DFT results

4H-SiC(000-1) slab whose top C atoms each carry one H, after adsorbing 2.0 H per nm², reaction 1/2 H2(g) → H(surface), simulation cell with a 0.98 nm² cross-section parallel to the surface by rev-vdW-DF2//r²SCAN+rVV10 (remark: r2SCAN+rVV10 missed its lab check on metals; a rebuilt layer, which a real surface needn't reach; on the hexagonally stacked one of this polytype's two terraces) → average reaction energy from zero to this coverage 0.34 eV
initially adsorbate-free β-Si3N4(0001) surface in a rearranged configuration, with N atoms replaced at an areal density of 0.7 nm⁻², each by 3 Br, reaction N(surface) + 3 HBr(g) → 3 Br(surface) + NH3(g), simulation cell with a 1.50 nm² cross-section parallel to the surface by RPBE//r²SCAN+rVV10 (remark: not checked against measurements; a rebuilt layer, which a real surface needn't reach; its edge-sharing tetrahedra may be unusually reactive) → average reaction energy from zero to this coverage -5.05 eV
diamond(111), with one H on each top C atom, after adsorbing 18.3 O per nm², reaction H2O(g) → O(surface) + H2(g), simulation cell with a 0.88 nm² cross-section parallel to the surface by r²SCAN+rVV10 (remark: this method missed its lab check on metals) → average reaction energy from zero to this coverage 0.97 eV
molybdenum (211) surface, bare before adsorption, with 2.1 × 10¹⁴ Br atoms/cm² adsorbed, reaction HBr(g) → Br(surface) + 1/2 H2(g), simulation cell with a 0.97 nm² cross-section parallel to the surface by rev-vdW-DF2//r²SCAN+rVV10 (remark: r2SCAN+rVV10 missed its lab check; its electronic state is in doubt; r2SCAN+rVV10's magnetism here may be an artefact) → average reaction energy from zero to this coverage -2.61 eV
initially bare cubic TaN(100), after adsorbing 7.8 F per nm², reaction 1/2 F2(g) → F(surface), 0.77 nm² cell by rev-vdW-DF2//r²SCAN+rVV10 (remark: not checked against measurements; r2SCAN+rVV10's magnetism here may be an artefact; the starting surface has a lower form) → average reaction energy from zero to this coverage -4.46 eV, average reaction energy from 5.2 per nm² to this coverage -4.30 eV
Ge(111)–H (one H per surface Ge) after uptake of 21.7 O per nm², reaction O(g) → O(surface), simulation cell with a 1.25 nm² cross-section parallel to the surface by RPBE//r²SCAN+rVV10 (remark: r2SCAN+rVV10 missed its lab check on metals; a rebuilt layer, which a real surface needn't reach) → average reaction energy from zero to this coverage -5.07 eV
initially clean amorphous InGaZnO4 with 7.7 O atoms per nm² replaced by S, reaction O(surface) + 1/2 S2(g) → S(surface) + 1/2 O2(g), simulation cell with a 1.16 nm² cross-section parallel to the surface by HSE06//r²SCAN+rVV10 (remark: not checked against measurements; a rebuilt layer, which a real surface needn't reach; one patch of a glass that a learned potential made; the slab may be too thin) → average reaction energy from zero to this coverage 0.63 eV
initially bare ZrN(100), after adsorbing 19.1 F per nm², reaction F(g) → F(surface), 0.84 nm² cell by RPBE//r²SCAN+rVV10 (remark: not checked against measurements; a rebuilt layer, which a real surface needn't reach; the slab may be too thin) → average reaction energy from zero to this coverage -4.89 eV